Computed values

Within LAK, Mo₅Ta₃ (P4mm) (remark: doubtful: it includes the strain energy of another functional's geometry) is found to have a formation energy of -0.11 eV/atom.
Within AM05, AsLaTe (P4/nmm) is found to have a formation energy of -1.23 eV/atom.
AuGaS2 (I-42d) was studied in r2SCAN+SOC, where its formation energy equals -0.45 eV/atom.
Within PBEsol, AgS₄Sn₂Y (P2/m) is found to have a formation energy of -0.85 eV/atom.
AgCsS (P6₃/mmc) was studied in LDA, where its formation energy equals -0.75 eV/atom.
Within MACE-MPA-0 (machine-learned potential), PtRh₂Ru (I4/mmm) is found to have a formation energy of 0.00 eV/atom.
Al₅Co₂Cu (Pm) was studied in MACE-MPA-0 (machine-learned potential), where its formation energy equals -0.27 eV/atom.
LaYMo2N6 (Pm) was studied in PBEsol, where its formation energy equals -0.96 eV/atom.
Within PET-OMAD-S+D3(BJ) (machine-learned potential), BiSb3Se2Te4 (Pm) is found to have a formation energy of -0.21 eV/atom.
Pt₂ScZn (I4/mmm) was studied in PET-MAD-S 1.6 (machine-learned potential), where its formation energy equals -1.06 eV/atom.
Within r2SCAN, Mg₃Sc₄Ti (P4/mmm) is found to have a formation energy of -0.01 eV/atom.
Within LDA, CMgTi₃ (Pm3̄m) is found to have a formation energy of -0.36 eV/atom.
Within PET-MAD-S 1.6 (machine-learned potential), B₂Rh (Pmmn) is found to have a formation energy of -0.18 eV/atom.
Within LDA, BiTeZn (Pmn2₁) is found to have a formation energy of -0.01 eV/atom.
AuS₂Sb (Cm) was studied in LDA (remark: doubtful: it includes the strain energy of another functional's geometry), where its formation energy equals -0.02 eV/atom.
Within r2SCAN, Ag₂AlLa₃ (P3̄m1) is found to have a formation energy of -0.31 eV/atom.
Within LDA, Cl₄GaOTa (C2) (remark: doubtful: it includes the strain energy of another functional's geometry) is found to have a formation energy of -1.68 eV/atom.
AgKO₂S₂Zn₃ (Cm) was studied in LDA, where its formation energy equals -1.01 eV/atom.
Within PET-OMAD-S (machine-learned potential), Li₂SiTe₄Zn (I4̄2m) is found to have a formation energy of -0.47 eV/atom.
Within HSE06, AlGa₂La₃Mg₃Si₃ (C2) is found to have a formation energy of -0.46 eV/atom.
Al₂Pt₃Sr (P6/mmm) was studied in PET-MAD-S 1.6 (machine-learned potential), where its formation energy equals -1.11 eV/atom.
Ru₅Ta (P6̄2m) was studied in PBEsol, where its formation energy equals -0.09 eV/atom.
B₂C₂Ca (I4/mcm) was studied in PBEsol+D3(BJ), where its formation energy equals -0.38 eV/atom.
Ca₄HgO₅ (I4/m) was studied in mBEEF, where its formation energy equals -2.62 eV/atom.
BiLaO₂Te (I4mm) was studied in RPA@r2SCAN, where its formation energy equals -2.08 eV/atom.
CdPd₄Sc (F4̄3m) was studied in MACE-MPA-0 (machine-learned potential), where its formation energy equals -0.51 eV/atom.
Within MACE-MPA-0 (machine-learned potential), Hf₃P₄ScTi₄ (I4mm) is found to have a formation energy of -1.14 eV/atom.
In₂MgS₂Se₂ (P1) was studied in r2SCAN, where its formation energy equals -0.98 eV/atom.
Ge₄SSe₆Te (P3m1) was studied in HSE06 (remark: doubtful: it includes the strain energy of another functional's geometry), where its formation energy equals -0.02 eV/atom.
Within r2SCAN, Al₆CoSi₂ (P6̄2m) is found to have a formation energy of -0.11 eV/atom.
Within PBEsol+D3, AlCuTe₂ (P4̄m2) is found to have a formation energy of -0.26 eV/atom.
HISTi (R3m) was studied in PET-OMat-S+D3(BJ) (machine-learned potential), where its formation energy equals -0.95 eV/atom.